Ca3 La1 Sb3 in P2$_1$3, No. 198; r²SCAN+rVV10; average net Bader charge per Ca atom: 1.39 e; average net Bader charge per La atom: 1.51 e; average net Bader charge per Sb atom: -1.90 e
(NH$_4$)$_2$Mg$_3$(SO$_4$)$_3$(OH)$_2$·2H$_2$O in Cmc2$_1$, No. 36; r²SCAN+rVV10; average net Bader charge per N atom: -1.16 e; average net Bader charge per H atom: 0.55 e; average net Bader charge per Mg atom: 1.78 e; average net Bader charge per S atom: 4.10 e; average net Bader charge per O atom: -1.44 e